Crystal, Space group, Theory, Result
Sb2TeSe2, Pnma, DD-r2SCANH with spin-orbit coupling, energy by which the lowest direct gap exceeds the band gap with the DD-r2SCANH functional 0.06 eV
Zn4MgS5, P3m1, DFT-HSE06, computed band gap 3.45 eV
gurimite (barium orthovanadate), -, r2SCAN's bands fitted to HSE06's (with spin-orbit coupling), HSE06+SOC band gap of the bands used 5.48 eV
CdCa3S4, P-43m, DFT-r2SCAN, atomic volume 29.6 Å³/atom